Computed values

Within scattering in proportion to the density of states in r2SCAN with spin-orbit coupling, ThOs₄B₄ (thorium osmium boride) in P4₂/n (temperature: 300) is found to have a thermoelectric power of the undoped compound at 300 K, with relaxation time inversely proportional to the density of states of 50 μV K⁻¹.

Within scattering in proportion to the density of states in r2SCAN with spin-orbit coupling, BaZrTe₃ (barium zirconium telluride) in Pnma (temperature: 300) is found to have a thermoelectric power of the undoped compound at 300 K, with relaxation time inversely proportional to the density of states of -32 μV K⁻¹.